formula & space group & system & theory & remark & result \\
\hline
Nb4BC & Fdd2 & - & r²SCAN & - & calculated energy gap 0.00 eV \\
hexagonal Ir5Co (10-10) surface & P-62m & 4.0 Å film & r²SCAN & not the ground state & work function 5.14 eV \\
cubic CrAsTe (001) surface & P2_13 & 6.3 Å film & PBEsol & - & average nearest-neighbor distance ⟨dNN⟩ 2.498 Å; extent of the slab's atomic coordinates along the surface normal 4.221 Å; shortest interatomic distance d_min 2.414 Å \\
tetragonal Si5C3 & I-42m & Si_i⁰ center, 32-atom cell, C-rich & WC & doubtful: it includes the strain energy of another functional's geometry & formation energy 4.78 eV \\
ScCoZn & P31m & neutral H interstitial, 27-atom cell & LDA & - & density of electronic states g(E) within roughly 0.4 eV on either side of the Fermi level 0.738 states/eV per atom \\
hexagonal MoAl5 & P6_322 & Pt_Al center (site 1 of 3), 1 in 30 & HSE06 & - & density of electronic states g(E) within roughly 0.4 eV on either side of the Fermi level 0.231 states/eV per atom \\
cubic CaAg4Bi & F-43m & - & PBEsol & - & density of electronic states g(E) within roughly 0.4 eV on either side of the Fermi level 0.339 states/eV per atom \\
rhombohedral AgVF6 & R-3 & v_Ag⁰ center, 32-atom cell, from the pure elements & PBEsol & - & formation energy 1.40 eV \\